First-principles data

| compound | symmetry | case | theory | remark | result | measured |
|---|---|---|---|---|---|---|
| Pb5Se4Te | C2/m | neutral Se vacancy (site 1 of 2), 30-atom cell | DFT (PBEsol) | - | theoretical energy gap between occupied and unoccupied states 0.203 eV | - |
| stishovite (silica) | P4₂/mnm | (100) surface plane, film thickness 16.9 Å | PBE0@PBE | - | E_vac − E_VBM 10.31 eV | SiO2 (amorphous): ionisation energy 9.4 eV |
| KZnBi | P4/nmm | - | DFT-LDA | doubtful: it includes the strain energy of another functional's geometry | formation energy from the elements -0.29 eV atom⁻¹ | - |
| PbSiGe2 | P3m1 | neutral Pb vacancy (next to 3 Ge and 1 Si), 32-atom cell | DFT (PBEsol) | doubtful | DOS near EF (about ±0.4 eV) 0.274 states/eV per atom | - |
| Bi₂SeS₂ | Pnma | - | DFT (PBE) | doubtful: it includes the strain energy of another functional's geometry | E_mix (ref. Bi₂Se₃ and Bi₂S₃, both Pnma) -0.782 meV atom⁻¹ | - |
| AlInGa2O6 | R3 | neutral O interstitial, 40-atom cell | r²SCAN+D3(BJ)-ATM | - | theoretical largest gap near EF 2.976 eV; theoretical energy gap between occupied and unoccupied states 2.976 eV | - |
| TiNbGe₄ | F222 | - | PET-OMAD-S (machine-learned potential) | - | formation energy from the elements -0.49 eV atom⁻¹ | - |
| calcium diantimonide | P2₁/m | (010) surface plane, film thickness 6.4 Å | DFT (PBE) | - | nearest-neighbor distance averaged over all atoms 3.092 Å; distance between the top and bottom atomic planes of the slab 4.583 Å; smallest interatomic separation 2.860 Å | - |
| Ca₂BiNbO₆ | Amm2 | W replacing Nb, 1 in every 4 substituted | DFT-LDA | - | theoretical largest gap near EF 2.202 eV; theoretical energy gap between occupied and unoccupied states 0.298 eV | - |
| CsBiF6 | R-3 | (11-20) surface, 8.0 Å film | DFT (PBE) | - | CBM depth below vacuum 6.52 eV | - |
| Co2NiAl | I4/mmm | (100) surface, 7.0 Å film | DFT (PBEsol) | - | nearest-neighbor distance averaged over all atoms 2.405 Å; distance between the top and bottom atomic planes of the slab 5.429 Å; smallest interatomic separation 2.370 Å | - |
| TaNbAs2O10 | P4mm | - | DFT-LDA | doubtful: the cell and its end members may not have kept one structure | E_mix (ref. NbAsO₅ and TaAsO₅, both P4/nmm) 0.207 meV atom⁻¹ | - |